Simulation summary

| Crystal | Space group | Case | Method | Result |
|---|---|---|---|---|
| Al2NP | R-3m, No. 166 | uniaxially strained by +0.75% along [1-100] | PET-OMat-S (machine-learned potential) | cell volume per atom 12.0 Å3/atom |
| Ti2CaPbO6 | P4/mmm, No. 123 | - | r²SCAN | calculated smallest direct gap 2.590 eV |